With DFT (PBE), we obtain for Cu₂Ag₂SO in Cmm2, no. 35 (remark: doubtful: the cell and its end members may not have kept one structure) a mixing energy relative to Ag₄SO and Cu₄SO in the P4̄3m structure of -18.48 meV atom⁻¹.